r²SCAN on r²SCAN+rVV10 geometries gives a surface Hf atom (bonded to 4 O and 2 F, and to O of the adsorbate; 1.0 Å below the adsorbate-free surface's top heavy atom) beside intact adsorbed HCOOH on fluorinated monoclinic HfO2(001), with 7.6 bridging F per nm² (coverage 0.95 per nm²) (remark: one of several forms of this termination; the surface is metastable, as it has a lower form) a Hf Bader charge (ground state) of 2.70 e and a Hf Bader charge (core-hole state, incl. hole charge) of 2.87 e.